{"compound": "O vacancy decorated with H and F near the interface of amorphous Al2O3 on amorphous SiO2", "system": "1.2 Å into the a-Al2O3 from interface 1", "method": "HSE", "remark": "one site in one model; a nearby site is lower; a lower state of another sort isn't counted; includes a wider rearrangement of the stack; a lower structure may be missing; not checked against measurements", "passivation reaction energy (exothermic negative), chemical potentials from H2 and F2 molecules, Fermi level at midgap of amorphous Al2O3 [eV]": -5.35, "reaction energy of passivation by HF molecule (negative if exothermic), EF at mid-gap of amorphous Al2O3 [eV]": -2.45}